DFT results

## stannite Cu2ZnGeS4
AFQMC on cohesion (with the RPA's size correction) results
cohesive energy from auxiliary-field quantum Monte Carlo: 3.69 eV atom⁻¹
fraction of the cohesive energy due to electron correlation: 48 %

## Ag2CdSiTe4 (I-42m, no. 121)
AFQMC on cohesion (with the RPA's size correction) results
cohesive energy from auxiliary-field quantum Monte Carlo: 2.847 eV atom⁻¹
fraction of the cohesive energy due to electron correlation: 52 %

## CdBeSi2N4 (I-4, no. 82)
AFQMC on cohesion (with the RPA's size correction) results
cohesive energy from auxiliary-field quantum Monte Carlo: 5.111 eV atom⁻¹
fraction of the cohesive energy due to electron correlation: 41 %

## Mg3NF3 (Pm-3m, no. 221)
AFQMC on cohesion (with the RPA's size correction) results
cohesive energy from auxiliary-field quantum Monte Carlo: 4.568 eV atom⁻¹
fraction of the cohesive energy due to electron correlation: 29 %

## YAlCO (P63mc, no. 186)
AFQMC on cohesion (with the RPA's size correction) results
cohesive energy from auxiliary-field quantum Monte Carlo: 6.43 eV atom⁻¹
fraction of the cohesive energy due to electron correlation: 30 %

## NaBiSe2 (R-3m)
AFQMC on cohesion (with the RPA's size correction) results
cohesive energy from auxiliary-field quantum Monte Carlo: 3.04 eV atom⁻¹
fraction of the cohesive energy due to electron correlation: 57.7 %

## CuAlSeS (I212121, no. 24)
AFQMC on cohesion (with the RPA's size correction) results
cohesive energy from auxiliary-field quantum Monte Carlo: 4.127 eV atom⁻¹
fraction of the cohesive energy due to electron correlation: 40 %

## LiMgAs (F-43m, no. 216)
AFQMC on cohesion (with the RPA's size correction) results
cohesive energy from auxiliary-field quantum Monte Carlo: 2.94 eV atom⁻¹
fraction of the cohesive energy due to electron correlation: 39 %

## CaYAlO4 (I4mm)
AFQMC on cohesion (with the RPA's size correction) results
cohesive energy from auxiliary-field quantum Monte Carlo: 6.478 eV atom⁻¹
fraction of the cohesive energy due to electron correlation: 30 %

## BaAg2Se2 (P-3m1, no. 164)
AFQMC on cohesion (with the RPA's size correction) results
cohesive energy from auxiliary-field quantum Monte Carlo: 3.563 eV atom⁻¹
fraction of the cohesive energy due to electron correlation: 41 %

## chernovite-(Y) (YAsO4)
AFQMC on cohesion (with the RPA's size correction) results
cohesive energy from auxiliary-field quantum Monte Carlo: 5.77 eV atom⁻¹
fraction of the cohesive energy due to electron correlation: 38 %

## MgBe2P2 (P-3m1, no. 164)
AFQMC on cohesion (with the RPA's size correction) results
cohesive energy from auxiliary-field quantum Monte Carlo: 3.73 eV atom⁻¹
fraction of the cohesive energy due to electron correlation: 38 %

## NaAl(PO4)F (C2/c, no. 15)
AFQMC on cohesion (with the RPA's size correction) results
cohesive energy from auxiliary-field quantum Monte Carlo: 5.47 eV atom⁻¹
fraction of the cohesive energy due to electron correlation: 32 %

## 1T-ZrSe2
AFQMC on cohesion (with the RPA's size correction) results
cohesive energy from auxiliary-field quantum Monte Carlo: 5.39 eV atom⁻¹
fraction of the cohesive energy due to electron correlation: 39 %
observed: cohesive energy = 5.09 eV per atom (heats of formation)

## KBa4B3N6 (Im-3m, no. 229)
AFQMC on cohesion (with the RPA's size correction) results
cohesive energy from auxiliary-field quantum Monte Carlo: 5.09 eV atom⁻¹
fraction of the cohesive energy due to electron correlation: 38 %

## α-NaAlO2 (R-3m, no. 166)
AFQMC on cohesion (with the RPA's size correction) results
cohesive energy from auxiliary-field quantum Monte Carlo: 5.40 eV atom⁻¹
fraction of the cohesive energy due to electron correlation: 31.9 %

## Sr2CaF6 (Immm, no. 71)
AFQMC on cohesion (with the RPA's size correction) results
cohesive energy from auxiliary-field quantum Monte Carlo: 5.365 eV atom⁻¹
fraction of the cohesive energy due to electron correlation: 23 %

## 2H-AgAlO2
AFQMC on cohesion (with the RPA's size correction) results
cohesive energy from auxiliary-field quantum Monte Carlo: 5.15 eV atom⁻¹
fraction of the cohesive energy due to electron correlation: 38 %

## Li3SbO4 (P2/c, no. 13)
AFQMC on cohesion (with the RPA's size correction) results
cohesive energy from auxiliary-field quantum Monte Carlo: 4.38 eV atom⁻¹
fraction of the cohesive energy due to electron correlation: 42 %

## wurtzite MgTe (P63mc)
AFQMC on cohesion (with the RPA's size correction) results
cohesive energy from auxiliary-field quantum Monte Carlo: 3.053 eV atom⁻¹
fraction of the cohesive energy due to electron correlation: 32 %
observed: MgTe (phase not stated): cohesive energy = 571 kJ/mol (heats of formation)

## ZnAl2GeN4 (I-42m, no. 121)
AFQMC on cohesion (with the RPA's size correction) results
cohesive energy from auxiliary-field quantum Monte Carlo: 4.98 eV atom⁻¹
fraction of the cohesive energy due to electron correlation: 41.1 %

## Ca2(O2)F2 (C2/m, no. 12)
AFQMC on cohesion (with the RPA's size correction) results
cohesive energy from auxiliary-field quantum Monte Carlo: 4.98 eV atom⁻¹
fraction of the cohesive energy due to electron correlation: 32 %

## LiZnSb (F-43m, no. 216)
AFQMC on cohesion (with the RPA's size correction) results
cohesive energy from auxiliary-field quantum Monte Carlo: 2.39 eV atom⁻¹
fraction of the cohesive energy due to electron correlation: 52 %

## Cs2MgF4 (I4/mmm, no. 139)
AFQMC on cohesion (with the RPA's size correction) results
cohesive energy from auxiliary-field quantum Monte Carlo: 4.28 eV atom⁻¹
fraction of the cohesive energy due to electron correlation: 28.1 %